Calculated properties

compound & functional & remark & adsorption energy relative to the free atom (negative = bound) [eV] \\
\hline
single adsorbed nickel atom on (111)-oriented aluminum strained 1.5% in biaxial tension & RPBE & the same calculation in r2SCAN+rVV10 missed its lab check on metal adatoms & -3.746 \\
a single Al adatom on W(110) under 1.5% of biaxial tension & r2SCAN+rVV10 & this method missed its lab check on metal adatoms & -4.457 \\
a single S adatom on Ta(110) & r2SCAN+rVV10 & not checked against measurements & -7.029 \\
Ga_1 on monolayer WSe2 & r2SCAN+rVV10 & this method missed its lab check on metal adatoms & -0.926 \\
single adsorbed manganese atom on (0001)-oriented titanium strained 3% in biaxial tension & RPBE & the same calculation in r2SCAN+rVV10 missed its lab check on metal adatoms; functionals disagree on its spin & -2.735 \\
a single N adatom on monolayer 1T-SnS2 & HSE06+D3(BJ)//r2SCAN+rVV10 & not checked against measurements; the adatom is metastable, as it's lower once it enters or rearranges the surface & -2.017 \\
single adsorbed titanium atom on (110)-oriented copper strained 3% in biaxial tension & RPBE & the same calculation in r2SCAN+rVV10 missed its lab check on metal adatoms; the adatom is metastable, as it's lower once it enters or rearranges the surface & -3.678 \\